We ran ωB97M-V//ωB97X-D3(BJ) on the gas-phase protolysis GeCl4 + (CH3)3CNH2 → GeCl3NHC(CH3)3 + HCl (remark: this method missed its lab check on activation energies) and found that its enthalpy of activation at 298 K (singlet pathway, from separated reactants) is 40.5 kJ mol⁻¹. We ran CCSD(T)//ωB97X-D3(BJ) on HfI4 + SiH2Cl2 → Hf(SiHCl2)I3 + HI (silylation, gas phase) (remark: not checked against measurements; the saddle lies below the separated products; its basis overbinds saddles with such heavy atoms, so the barrier is probably too low) and found that its enthalpy of activation at 298 K (singlet pathway, from separated reactants) is 175.9 kJ mol⁻¹. We ran r2SCAN-D4//ωB97X-D3(BJ) on the gas-phase abstraction Ru(Me-amd)2(CO)2 + CH3 → Ru(CH3NC(CH2)NCH3)(Me-amd)(CO)2 + CH4 (Me-amd: N,N'-dimethylacetamidinate) (remark: the same calculation in ωB97M-V missed its lab check on activation energies) and found that its activation enthalpy ΔH‡ at 298 K for the doublet pathway from isolated reactants is 23.5 kJ mol⁻¹. When the protolytic elimination of CH4 from Sn(CH3O)2(CH3)2 + CH3OH to form Sn(CH3O)3(CH3) in the gas phase is calculated with PW6B95-D3(BJ)//ωB97X-D3(BJ) (remark: the same calculation in ωB97M-V missed its lab check on activation energies), the enthalpy of activation at 298 K (singlet pathway, from separated reactants) is 118.1 kJ mol⁻¹. We ran PBE0-D3(BJ)//ωB97X-D3(BJ) on the protolytic elimination of CH4 from SiCl(CH3)3 + HBr to form SiBrCl(CH3)2 in the gas phase (remark: the same calculation in ωB97M-V missed its lab check on activation energies) and found that its enthalpy of activation at 298 K (singlet pathway, from separated reactants) is 127.5 kJ mol⁻¹. We ran PBE0-D3(BJ)//ωB97X-D3(BJ) on the vapor-phase reaction of NiCl2(TMEDA) with SiH(CH3)3 to form NiHCl(TMEDA) and SiCl(CH3)3 (tmeda: tetramethylethylenediamine) (remark: not checked against measurements) and found that its Δ‡H at 298 K (triplet PES, referenced to separated reactants) is 77.4 kJ mol⁻¹. When CrO2Cl2 + Si2Cl6 → CrO2(SiCl3)Cl + SiCl4 (silylation, gas phase) is calculated with r2SCAN-D4//ωB97X-D3(BJ) (remark: not checked against measurements), the enthalpy of activation at 298 K (singlet pathway, from separated reactants) is 213.0 kJ mol⁻¹. We ran r2SCAN-D4//ωB97X-D3(BJ) on the gas-phase protolysis Ta((CH3)3CN)(N(CH3)2)3 + (CH3)2NNH2 → Ta(CH3N(CH3)NH)((CH3)3CN)(N(CH3)2)2 + HN(CH3)2 (remark: the same calculation in ωB97M-V missed its lab check on activation energies) and found that its enthalpy of activation at 298 K (singlet pathway, from separated reactants) is 5.9 kJ mol⁻¹. We ran PBE0-D3(BJ)//ωB97X-D3(BJ) on the oxidative addition of H2S to Ir(acac)(CO)2 to form IrH(acac)(SH)(CO)2 in the gas phase (acac: acetylacetonate) (remark: the same calculation in ωB97M-V missed its lab check on activation energies) and found that its enthalpy of activation at 298 K (singlet pathway, from separated reactants) is 72.4 kJ mol⁻¹. We ran PBE0-D3(BJ)//ωB97X-D3(BJ) on the protolytic elimination of HCl from Hf(OH)3Cl + H2O to form Hf(OH)4 in the gas phase (remark: the same calculation in ωB97M-V missed its lab check on activation energies; the saddle lies below the separated products) and found that its enthalpy of activation at 298 K (singlet pathway, from separated reactants) is 17.2 kJ mol⁻¹. We ran PW6B95-D3(BJ)//ωB97X-D3(BJ) on the protolytic elimination of CH4 from Ga(CH3)2(OH) + H2O to form Ga(CH3)(OH)2 in the gas phase (remark: the same calculation in ωB97M-V missed its lab check on activation energies) and found that its enthalpy of activation at 298 K (singlet pathway, from separated reactants) is 55.9 kJ mol⁻¹. When the protonolysis channel of the gas-phase Al(CH3)3 + (CH3)2NNH2 reaction leading to Al(CH3N(CH3)NH)(CH3)2 + CH4 is calculated with PW6B95-D3(BJ)//ωB97X-D3(BJ) (remark: the same calculation in ωB97M-V missed its lab check on activation energies), the enthalpy of activation at 298 K (singlet pathway, from separated reactants) is 10.6 kJ mol⁻¹. When the gas-phase protolysis Pt(CH3)3Cp + PH3 → Pt(CH3)2(PH2)Cp + CH4 is calculated with r2SCAN-D4//ωB97X-D3(BJ) (remark: the same calculation in ωB97M-V missed its lab check on activation energies), the enthalpy of activation at 298 K (singlet pathway, from separated reactants) is 139.0 kJ mol⁻¹. When the gas-phase silylation reaction Zr(N(CH3)2)4 + SiH4 → Zr(N(CH3)2)3(SiH3) + HN(CH3)2 is calculated with PBE0-D3(BJ)//ωB97X-D3(BJ) (remark: not checked against measurements), the enthalpy of activation at 298 K (singlet pathway, from separated reactants) is 85.4 kJ mol⁻¹. We ran PW6B95-D3(BJ)//ωB97X-D3(BJ) on the protolytic elimination of HCl from WO(CH3O)Cl3 + CH3OH to form WO(CH3O)2Cl2 in the gas phase (remark: the same calculation in ωB97M-V missed its lab check on activation energies) and found that its enthalpy of activation at 298 K (singlet pathway, from separated reactants) is -7.6 kJ mol⁻¹. When the protonolysis channel of the gas-phase Ti(CH3)Cl3 + (CH3)3CNH2 reaction leading to Ti((CH3)3CNH)(CH3)Cl2 + HCl is calculated with PBE0-D3(BJ)//ωB97X-D3(BJ) (remark: the same calculation in ωB97M-V missed its lab check on activation energies; the saddle lies below the separated products), the enthalpy of activation at 298 K (singlet pathway, from separated reactants) is 44.3 kJ mol⁻¹. We ran PBE0-D3(BJ)//ωB97X-D3(BJ) on the gas-phase protolysis SiH2Cl2 + H2 → SiH3Cl + HCl (remark: the same calculation in ωB97M-V missed its lab check on activation energies) and found that its enthalpy of activation at 298 K (singlet pathway, from separated reactants) is 198.7 kJ mol⁻¹. When the gas-phase protolysis SiH3N(CH3)2 + CH3CH(CH3)OH → SiH2(N(CH3)2)(OCH(CH3)2) + H2 is calculated with PW6B95-D3(BJ)//ωB97X-D3(BJ) (remark: the same calculation in ωB97M-V missed its lab check on activation energies), the enthalpy of activation at 298 K (singlet pathway, from separated reactants) is 106.4 kJ mol⁻¹. We ran ωB97M-V//ωB97X-D3(BJ) on the protolytic elimination of CH4 from Pt(CH3)(NH2)(CO)2 + NH3 to form Pt(NH2)2(CO)2 in the gas phase (remark: this method missed its lab check on activation energies) and found that its enthalpy of activation at 298 K (singlet pathway, from separated reactants) is 211.7 kJ mol⁻¹. We ran PW6B95-D3(BJ)//ωB97X-D3(BJ) on the gas-phase abstraction Rh(C2H4)2(acac) + Cl → Rh(CH3C(O)CHC(CH2)O)(C2H4)2 + HCl (acac: acetylacetonate) (remark: the same calculation in ωB97M-V missed its lab check on activation energies; a lower saddle may exist) and found that its activation enthalpy ΔH‡ at 298 K for the doublet pathway from isolated reactants is -28.3 kJ mol⁻¹. When the gas-phase ligand exchange WH2Cl4 + SiH4 → WH3Cl3 + SiH3Cl is calculated with PW6B95-D3(BJ)//ωB97X-D3(BJ) (remark: not checked against measurements; a lower saddle may exist), the enthalpy of activation at 298 K (singlet pathway, from separated reactants) is 21.0 kJ mol⁻¹. We ran CCSD(T)//ωB97X-D3(BJ) on the protolytic elimination of HCl from WO2Cl2 + CH3CH2OH to form WO2(CH3CH2O)Cl in the gas phase (remark: the same calculation in ωB97M-V missed its lab check on activation energies; its basis overbinds saddles with such heavy atoms, so the barrier is probably too low) and found that its enthalpy of activation at 298 K (singlet pathway, from separated reactants) is 9.0 kJ mol⁻¹. We ran PBE0-D3(BJ)//ωB97X-D3(BJ) on the homogeneous gas-phase step Rh(Me-amd)(CO)2 + Br ⟶ Rh(CH3NC(CH2)NCH3)(CO)2 + HBr, with Me-amd = N,N'-dimethylacetamidinate (Me-amd: N,N'-dimethylacetamidinate) (remark: the same calculation in ωB97M-V missed its lab check on activation energies; the saddle lies below the separated products) and found that its activation enthalpy ΔH‡ at 298 K for the doublet pathway from isolated reactants is 16.2 kJ mol⁻¹. We ran r2SCAN-D4//ωB97X-D3(BJ) on the gas-phase protolysis Ru(Me-amd)2(CO)2 + CH3OH → Ru(Me-amd)(CH3O)(CO)2 + HMe-amd (HMe-amd: N,N'-dimethylacetamidine, Me-amd: N,N'-dimethylacetamidinate) (remark: the same calculation in ωB97M-V missed its lab check on activation energies; the saddle lies below the separated products) and found that its enthalpy of activation at 298 K (singlet pathway, from separated reactants) is 17.4 kJ mol⁻¹. We ran CCSD(T)//ωB97X-D3(BJ) on the protolytic elimination of HF from WOCl3F + HCl to form WOCl4 in the gas phase (remark: the same calculation in ωB97M-V missed its lab check on activation energies; its basis overbinds saddles with such heavy atoms, so the barrier is probably too low) and found that its enthalpy of activation at 298 K (singlet pathway, from separated reactants) is 42.3 kJ mol⁻¹. When SiH2(N(CH3)2)(OH) + H2O → SiH(N(CH3)2)(OH)2 + H2 (gas phase) is calculated with CCSD(T)//ωB97X-D3(BJ) (remark: the same calculation in ωB97M-V missed its lab check on activation energies), the enthalpy of activation at 298 K (singlet pathway, from separated reactants) is 123.0 kJ mol⁻¹. We ran ωB97M-V//ωB97X-D3(BJ) on the protolytic elimination of HF from SiF4 + CH3CH(CH3)OH to form SiF3OCH(CH3)2 in the gas phase (remark: this method missed its lab check on activation energies) and found that its enthalpy of activation at 298 K (singlet pathway, from separated reactants) is 65.1 kJ mol⁻¹. When the gas-phase ligand-exchange reaction VCl4 + SiH3N(CH3)2 → V(N(CH3)2)Cl3 + SiH3Cl is calculated with PBE0-D3(BJ)//ωB97X-D3(BJ) (remark: not checked against measurements), the activation enthalpy ΔH‡ at 298 K for the doublet pathway from isolated reactants is 15.9 kJ mol⁻¹. We ran PBE0-D3(BJ)//ωB97X-D3(BJ) on the homogeneous gas reaction in which Ta(CH3)3I2 and Al(CH3)3 swap ligands to yield Ta(CH3)4I and Al(CH3)2I (remark: not checked against measurements; the saddle lies below the separated products; a lower saddle may exist) and found that its enthalpy of activation at 298 K (singlet pathway, from separated reactants) is -16.1 kJ mol⁻¹. When the protolytic elimination of HF from RhF6 + H2O2 to form Rh(OOH)F5 in the gas phase is calculated with PBE0-D3(BJ)//ωB97X-D3(BJ) (remark: the same calculation in ωB97M-V missed its lab check on activation energies; part of the path wasn't followed, so the barrier may be higher), the activation enthalpy ΔH‡ at 298 K for the doublet pathway from isolated reactants is 21.0 kJ mol⁻¹. When the gas-phase abstraction Ru(MeCp)2 + H → Ru(cyclo[C(CH2)CHCHCHCH])(MeCp) + H2 is calculated with r2SCAN-D4//ωB97X-D3(BJ) (remark: the same calculation in ωB97M-V missed its lab check on activation energies), the activation enthalpy ΔH‡ at 298 K for the doublet pathway from isolated reactants is 1.6 kJ mol⁻¹. We ran r2SCAN-D4//ωB97X-D3(BJ) on the gas-phase abstraction YCl3 + CH3 → YCl2 + CH3Cl (remark: the same calculation in ωB97M-V missed its lab check on activation energies; the saddle lies below the separated products) and found that its activation enthalpy ΔH‡ at 298 K for the doublet pathway from isolated reactants is 115.3 kJ mol⁻¹.